1. free-standing brookite TiO2(100) slab with 6 cation layers, indexed in a 9.2 × 5.4 × 5.1 Å basis, double-sided replacement of oxygen with NH, 1 per side per 28 Å² cell: LDA on r2SCAN+rVV10 geometries (remark: not checked against measurements; these methods wrongly put other TiO2 phases below rutile) energy relative to the bulk rutile (P42/mnm) phase and free NH3 and H2O at 0 K 497.3 meV per cation, parent-crystal energy referenced to the bulk P42/mnm rutile phase -31.7 meV per cation